## copper antimony diselenide (P3m1, #156)
DFT (PBEsol) results
electronic DOS in a window of about ±0.2 eV centered on the Fermi energy: 0.408 states/eV per atom
average band velocity magnitude at EF: 4.145 10⁵ m/s

## Y2ScAsN4 (Pmm2, #25)
DFT (PBE) results
remark: doubtful: the gap is so narrow that the bands may be inverted
me*: 0.54 m_0

## hexagonal gadolinium(III) oxide (P-3m1, #164), under uniaxial strain of -3% in the [11-20] direction
DFT (PBE) results
highest spin moment of any atom: 6.880 Bohr magnetons

## Pb5CdTe6 (C2/m, #12), under uniaxial strain of -2% in the [100] direction
DFT-LDA results
calculated Eg^dir: 0.720 eV

## CuAsO2 (Immm, #71), P = 4 GPa
DFT (PBE) results
ρ_calc: 4.833 g cm⁻³
mean nearest-neighbour (NN) spacing: 1.816 Å
closest interatomic contact involving copper: 1.830 Å

## silver(I) metaphosphate (R-3c, #167)
DFT (PBEsol) results
remark: doubtful
electronic DOS in a window of about ±0.2 eV centered on the Fermi energy: 0.152 states/eV per atom

## hexagonal gallium monotelluride
LDA (VWN) results
electronic DOS in a window of about ±0.2 eV centered on the Fermi energy: 0.022 states/eV per atom

## ordered Cd0.75Zn0.25S (P-43m, #215), [001]–[110] shear strain: +4.5%
PET-OMAD-S+D3(BJ) (machine-learned potential) results
strain energy per atom: 4.119 meV/atom
shearing stress: 1.299 GPa

## SnGe4SeTe4 (Cm, #8)
DFT (PBEsol) results
formation energy from the elements: -0.15 eV/atom

## In2Ga4ScAlSe12 (P1, #1), biaxially strained by -0.75% in the (010) plane
PBEsol0 results
calculated Eg^dir: 2.128 eV

## defect chalcopyrite zinc gallium sulfide
PET-OMAD-S+D3(BJ) (machine-learned potential) results
formation energy from the elements: -0.84 eV/atom

## AgMg (Pm-3m, #221)
DFT-LDA results
electronic DOS in a window of about ±0.2 eV centered on the Fermi energy: 0.272 states/eV per atom
average band velocity magnitude at EF: 12.84 10⁵ m/s

## Ba2TiSnO6 (P4/mmm, #123), biaxially strained by -2% in the (110) plane
DFT (PBEsol) results
calculated E_gap: 2.70 eV

## Zr2Ga6C (Fm-3m, #225), at the lattice parameters of Ti2Ga6C
DFT (PBEsol) results
electronic DOS in a window of about ±0.2 eV centered on the Fermi energy: 0.570 states/eV per atom

## stishovite (silicon(IV) oxide) (P42/mnm, #136), under uniaxial strain of +2.4% in the [110] direction, other dimensions fixed
DFT-LDA results
strain energy per atom: 8.446 meV/atom
uniaxial stress σ (positive in tension): 14.14 GPa

## MgAg2 (Cmcm, #63), P = 4 GPa
DFT (PBEsol) results
min. optical phonon freq. at Γ (imag. as negative): 69.36 cm^-1